Calculated properties

the (100) K2NiF4-type Ca2SiO4 surface (7.1 Å thick layer) was studied in HSEsol, where its calculated band gap equals 3.89 eV.

Within HSE06 hybrid DFT, monoclinic Hf2NiP (P2_1/m) is found to have an electronic DOS in a window of about ±0.2 eV centered on the Fermi energy of 0.365 states/eV per atom.

Within r2SCAN meta-GGA, chalcopyrite CdSnAs2 is found to have a unit-cell parameter a of 6.154 Å and a unit-cell parameter c of 12.00 Å. Experimentally, it has a = 6.094, c = 11.918 Å (chalcopyrite, x-ray diffraction).

A neutral vacant In site (13-fold site) in trigonal Ni6AuAg3In2 (P3m1) (36-atom supercell) was studied in DFT (PBEsol), where its electronic DOS in a window of about ±0.4 eV centered on the Fermi energy equals 1.158 states/eV per atom.